* Zr9Pd11 [I4/m, #87]: r2SCAN meta-GGA states at the Fermi level per eV per atom of its element (Zr 4d) 1.07, states at the Fermi level per eV per atom of its element (Pd 4d) 0.19
* La2CoSi [P21/m, #11]: r2SCAN meta-GGA resistivity times mean free path along worst axis 85.6 ×10⁻¹⁶ Ω m²